Computed values

the In2GaP2Sb (010) surface in Cm, #8 (d_slab = 8.4 Å) was studied in HSE06 hybrid DFT, where its surface energy per unit area equals 0.51 J m⁻².
Within DFT-LDA, the CuAl4 (10-11) surface in R-3m, #166 (d_slab = 4.9 Å) (remark: doubtful: it includes the strain energy of another functional's geometry) is found to have a surface energy per unit area of 1.04 J m⁻².